At the HSE06 on r²SCAN geometries level, an O atom (bonded to 3 Ga; 3.14 Å from the defect) at interstitial H (charge +1; as a hydroxyl; nearest metals Ga at 2.3 Å, Ga at 2.8 Å, Ga at 2.9 Å, Zn at 2.9 Å and Ga at 3.1 Å) in amorphous GaZnO_x (Ga/Zn = 5/1) (remark: such values missed their lab check; a learned potential made the glass) shows a ¹⁷O quadrupolar coupling constant C_Q of 5.35 MHz.

According to LC-ωPBE-D3(BJ)/SMD//B3LYP-D4 with no outer waters, the aqueous conversion of [Ti(C10H14N2O8)(H2O)2]²⁺ (dodecahedral, singlet, ligand bound by 2 amine N and 4 carboxyl O, protonated at carboxyl O ×2) to [Ti(C10H14N2O8)(H2O)]²⁺ (pentagonal bipyramidal, singlet, ligand bound by 2 amine N and 4 carboxyl O, protonated at carboxyl O ×2) (balanced by liquid water; ligand, in any protonation state: ethylenediaminetetraacetate) (remark: not checked against measurements) has a standard Gibbs free energy change at 25 °C of -14.5 kJ/mol.